Compound  Space group  Theory  Least direct gap by QSGW [eV]
BOF  Pca21  QSGW  15.01
rhombohedral Ca$_{3}$SnTe$_{4}$  R$\bar{3}$m  QSGW  2.35
orthorhombic BaSn$_{2}$O$_{5}$  Pbam  QSGW  5.32